PET-OMAD-S (machine-learned potential) predicts that a (110)-oriented B1 magnesium oxide surface (6.0 Å film) has a surface energy σ of 2.29 J/m2. As measured, MgO (Fm-3m) has a surface energy of 1.2 J/m² (298 K).

DFT-r2SCAN gives a (111)-oriented AuCu3-type LaBi3 surface (11.6 Å film) (remark: doubtful: it includes the strain energy of another functional's geometry) a surface energy σ of 0.45 J/m2.

DFT (LDA) predicts that the (11-20) surface of Ge2SiC (R3m) (5.3 Å film) has a surface energy σ of 0.90 J/m2.

PET-OMat-S (machine-learned potential) predicts that a (010)-oriented TaNbBi2 surface (Imm2) (7.8 Å film) has a surface energy σ of 0.09 J/m2.